{"compound": "Pb7STe6", "space_group": "C2/m", "system": "+1% biaxial strain in the (001) plane, other dimensions held", "method": "r²SCAN", "strain energy Es [meV atom⁻¹]": 2.187, "mean in-plane stress (negative in compression) [GPa]": 1.047}
{"compound": "scheelite calcium wolframate", "system": "under uniaxial strain of +3% in the [001] direction", "method": "r²SCAN", "strain energy Es [meV atom⁻¹]": 3.560, "σ (uniaxial, tension positive) [GPa]": 3.116}
{"compound": "AlB3As4", "space_group": "R3m", "system": "under uniaxial strain of +3% in the [1-100] direction", "method": "r²SCAN", "strain energy Es [meV atom⁻¹]": 9.420, "σ (uniaxial, tension positive) [GPa]": 6.265}
{"compound": "In3AlN3As", "space_group": "Pm", "system": "+2.4% biaxial strain in the (100) plane, other dimensions held", "method": "GGA-PBEsol", "strain energy Es [meV atom⁻¹]": 14.65, "mean in-plane stress (negative in compression) [GPa]": 5.663}
{"compound": "yttrium oxytelluride (Y2O2Te)", "space_group": "I4/mmm", "system": "+1% (110) biaxial strain", "method": "PET-OMat-S (machine-learned potential)", "strain energy Es [meV atom⁻¹]": 2.056, "mean in-plane stress (negative in compression) [GPa]": 1.660}
{"compound": "Zn2LaSrSi2", "space_group": "P-3m1", "system": "+0.75% (0001) biaxial strain", "method": "SevenNet-l3i5 (machine-learned potential)", "strain energy Es [meV atom⁻¹]": 0.952, "mean in-plane stress (negative in compression) [GPa]": 0.855}
{"compound": "CuFeNiCo", "space_group": "Pmm2", "system": "+3% equibiaxial strain in (001), other strain components zero", "method": "EAM (force field)", "strain energy Es [meV atom⁻¹]": 18.88, "mean in-plane stress (negative in compression) [GPa]": 8.301}
{"compound": "PbPt6Ta", "space_group": "Amm2", "system": "+1% (100) biaxial strain", "method": "PET-MAD-S 1.6 (machine-learned potential)", "strain energy Es [meV atom⁻¹]": 2.313, "mean in-plane stress (negative in compression) [GPa]": 2.212}